Calculated properties

1. a single Ru adatom on one layer of pseudomorphic Zn on Cu(111): transition-state theory on r2SCAN+rVV10 (remark: not checked against measurements; the adatom is metastable, as it's lower once it enters or rearranges the surface; functionals disagree on its spin; the added element's arrangement is assumed) site-to-site jump frequency per path along the easiest direction at 25 °C 1.5e+07 s⁻¹, site-to-site jump frequency per path along the easiest direction at 100 °C 1.7e+08 s⁻¹, site-to-site jump frequency per path along the easiest direction at 250 °C 2.9e+09 s⁻¹, site-to-site jump frequency per path along the easiest direction at 400 °C 1.4e+10 s⁻¹
2. single Ir adatom on a monolayer of Ir adopting the in-plane lattice of Ru(0001): transition-state theory on RPBE with r2SCAN+rVV10's prefactor (remark: not checked against measurements; the added element's arrangement is assumed) site-to-site jump frequency per path along the easiest direction at 25 °C 2.5e+06 s⁻¹, site-to-site jump frequency per path along the easiest direction at 100 °C 4e+07 s⁻¹, site-to-site jump frequency per path along the easiest direction at 250 °C 9.4e+08 s⁻¹, site-to-site jump frequency per path along the easiest direction at 400 °C 5.4e+09 s⁻¹
3. single adatom of Ru on Co(0001) with one quarter of its top-layer sites taken by Si: transition-state theory on RPBE (remark: not checked against measurements; the added element's arrangement is assumed) site-to-site jump frequency per path along the easiest direction at 25 °C 500000 s⁻¹, site-to-site jump frequency per path along the easiest direction at 100 °C 1.2e+07 s⁻¹, site-to-site jump frequency per path along the easiest direction at 250 °C 4.3e+08 s⁻¹, site-to-site jump frequency per path along the easiest direction at 400 °C 3.2e+09 s⁻¹
4. single Ir adatom on 1.5% biaxially tensile-strained Mo(110): transition-state theory on PBEsol with r2SCAN+rVV10's prefactor (remark: not checked against measurements) site-to-site jump frequency per path along the easiest direction at 25 °C 0.042 s⁻¹, site-to-site jump frequency per path along the easiest direction at 100 °C 21 s⁻¹, site-to-site jump frequency per path along the easiest direction at 250 °C 25000 s⁻¹, site-to-site jump frequency per path along the easiest direction at 400 °C 1.3e+06 s⁻¹
5. single Ru adatom on a single pseudomorphic layer of Pt on W(110): transition-state theory on PBEsol with r2SCAN+rVV10's prefactor (remark: not checked against measurements; the added element's arrangement is assumed) site-to-site jump frequency per path along the easiest direction at 25 °C 32 s⁻¹, site-to-site jump frequency per path along the easiest direction at 100 °C 4900 s⁻¹, site-to-site jump frequency per path along the easiest direction at 250 °C 1.5e+06 s⁻¹, site-to-site jump frequency per path along the easiest direction at 400 °C 3.7e+07 s⁻¹
6. single titanium adatom on the clean tantalum-terminated (0001) surface of θ-TaN: transition-state theory on RPBE with rev-vdW-DF2's prefactor (remark: the same calculation in r2SCAN+rVV10 missed its lab check on barriers) site-to-site jump frequency per path along the easiest direction at 25 °C 1.6e+09 s⁻¹, site-to-site jump frequency per path along the easiest direction at 100 °C 6.9e+09 s⁻¹, site-to-site jump frequency per path along the easiest direction at 250 °C 3.8e+10 s⁻¹, site-to-site jump frequency per path along the easiest direction at 400 °C 9.6e+10 s⁻¹
7. single Cu adatom on a single pseudomorphic layer of Rh on Ir(111): transition-state theory on PBEsol with r2SCAN+rVV10's prefactor (remark: not checked against measurements; the added element's arrangement is assumed; only a scale, as the barrier is under 3 kT) site-to-site jump frequency per path along the easiest direction at 250 °C 1.1e+11 s⁻¹, site-to-site jump frequency per path along the easiest direction at 400 °C 2.1e+11 s⁻¹
8. single adatom of Cu on Ta(110) with one quarter of its top-layer sites taken by Co: transition-state theory on PBEsol (remark: not checked against measurements; the added element's arrangement is assumed) site-to-site jump frequency per path along the easiest direction at 25 °C 15 s⁻¹, site-to-site jump frequency per path along the easiest direction at 100 °C 2700 s⁻¹, site-to-site jump frequency per path along the easiest direction at 250 °C 1e+06 s⁻¹, site-to-site jump frequency per path along the easiest direction at 400 °C 2.6e+07 s⁻¹
9. adsorbed Cu monomer on clean α-Al2O3(0001): transition-state theory on HSE06//r2SCAN+rVV10 with r2SCAN+rVV10's prefactor (remark: the same calculation in r2SCAN+rVV10 missed its lab check on barriers) site-to-site jump frequency per path along the easiest direction at 25 °C 1e+09 s⁻¹, site-to-site jump frequency per path along the easiest direction at 100 °C 4.7e+09 s⁻¹, site-to-site jump frequency per path along the easiest direction at 250 °C 2.6e+10 s⁻¹, site-to-site jump frequency per path along the easiest direction at 400 °C 6.7e+10 s⁻¹